According to PBEsol+D3(BJ), ordered Al1.5Ga0.5SbBi (space group Fmm2, No. 42) (-1% uniaxial strain along [010]) has a volume of 29 Å³/atom.
At the DFT (PBEsol) level, ordered Ge0.5Si2.5C (space group Amm2, No. 38) (at 1.5 GPa) (remark: without LO-TO splitting) shows a highest zone-center phonon frequency of 659 cm-1.